Simulation summary

formula & space group & system & method & remark & formation energy [eV] \\
\hline
SnSi6 & Cm & neutral Si-on-Sn antisite (site 1 of 2), 42-atom cell, Sn-rich & r²SCAN & doubtful: it includes the strain energy of another functional's geometry & -0.9 \\
ZnSb$_2$Te & R3m & $\mathrm{H_{i}}^{×}$ defect, 28-atom cell, chemical potentials of the pure elements & HSE06+D3(BJ) & doubtful: it includes the strain energy of another functional's geometry & 1.2 \\
intermetallic CaSc$_2$Cu$_9$ & C2/m & $\mathrm{V_{Sc}}^{×}$ defect, 36-atom cell, chemical potentials of the pure elements & r²SCAN & - & 1.8 \\
HfFePd6 & P63/mmc & neutral Hf vacancy, 32-atom cell, from the pure elements & rev-vdW-DF2 & doubtful: it includes the strain energy of another functional's geometry & 4.6 \\
In2GaAl3Sb6 & P1 & neutral Sb vacancy (site 3 of 3), 36-atom cell, from the pure elements & PET-OMAD-S (machine-learned potential) & - & 2.6 \\
Ca2Rh3P & R-3m & neutral P vacancy, 24-atom cell, from the pure elements & r²SCAN & - & 4.1 \\
lanthanum silver silicide (La$_2$AgSi) & P2$_1$/m & $\mathrm{V_{Ag}}^{×}$ defect, 32-atom cell, chemical potentials of the pure elements & SevenNet-0 (machine-learned potential) & - & 0.6 \\
MgZnSeTe & R3m & $\mathrm{Se_{Te}}^{×}$ defect, 28-atom cell, chemical potentials of the pure elements & r2SCAN+rVV10 & doubtful: it includes the strain energy of another functional's geometry & -0.9 \\